With rev-vdW-DF2, we obtain for the reaction cyclo[C(CH2)CHCCHCH]* → cyclo[C(CH2)CCCHCH]* + H* on Al-terminated D023-ZrAl3(110) (remark: this method missed its lab check) an activation barrier from the adsorbed reactant of 0.82 eV.
With rev-vdW-DF2, we obtain for the reaction CO* → C* + O* on Al/Cu-terminated η2-CuAl(001) (axes b < c < a) (remark: this method missed its lab check; the surface itself rearranges) an activation barrier from the adsorbed reactant of 0.89 eV and an energy of the transition state relative to the gas-phase reactant of 0.13 eV.
With optB88-vdW//rev-vdW-DF2, we obtain for the reaction Ru(Me-amd)2(CO)2* → Ru(CH3NC(CH3)NCH2)(Me-amd)(CO)2* + H* on Ru(0001) precovered with 5.7 NH per nm² (1.59 nm² cell, Me-amd: N,N'-dimethylacetamidinate) (remark: the same calculation in rev-vdW-DF2 missed its lab check on clean surfaces' barriers) an activation barrier from the adsorbed reactant of 0.54 eV and an energy of the transition state relative to the gas-phase reactant of -2.75 eV.
Calculations on the reaction Ir(cod)(Cp)* → Ir(cyclo[CCH2CH2CHCHCH2CH2CH])(Cp)* + H* on Ir(111) precovered with 5.6 NH per nm² (1.61 nm² cell, cod: 1,5-cyclooctadiene) with rev-vdW-DF2 (remark: this method missed its lab check on clean surfaces' barriers; the layer has a lower arrangement that the search missed; the layer rearranges into a higher form than its reference, and a lower one may exist; the search may have missed a lower arrangement of the layer) yield an activation barrier from the adsorbed reactant of 1.36 eV and an energy of the transition state relative to the gas-phase reactant of 0.33 eV.
With RPBE//rev-vdW-DF2, we obtain for H loss from SiH3N(CH3)2* to give SiH2N(CH3)2* and H* on the Si-terminated (10-12) facet of TaSi2 already carrying 15.7 F adatoms per nm² (supercell area of 1.53 nm²) (remark: the surface itself rearranges; the layer rearranges into a lower form than its reference; it may split as it lands; the layer has a lower arrangement that the search missed; the barrier may be too high, as the path starts above the reactants' lowest state; counts from the reactant's rearranged layer; the top may be too high, as its layer is in a higher form than the reactant's; the search may have missed a lower arrangement of the layer; may include a further rebuilding of the surface) an activation barrier from the adsorbed reactant of 1.62 eV.
Calculations on the bond-breaking step MoBr4* → MoBr3* + bromine adatom on molybdenum (110) with a preadsorbed C2H5 density of 3.6 nm⁻² (supercell area of 1.12 nm²) with RPBE//rev-vdW-DF2 (remark: an adsorbed state may be short-lived; the saddle has no imaginary mode on a rigid slab; an earlier saddle may be higher; further bonds break past the saddle) yield an activation barrier from the adsorbed reactant of 0.15 eV.
Calculations on HfH(NH)Cl(ads) → Hf(NH)Cl(ads) + H(ads) on HfN(100) with mixed Hf/N termination with r2SCAN+rVV10//rev-vdW-DF2 (remark: the same calculation in rev-vdW-DF2 missed its lab check) yield an activation barrier from the adsorbed reactant of 0.91 eV.
Calculations on the reaction NH* → H* + N* on Si-terminated HfSi(210) (axes b < c < a) with rev-vdW-DF2 (remark: this method missed its lab check) yield an activation barrier from the adsorbed reactant of 1.64 eV.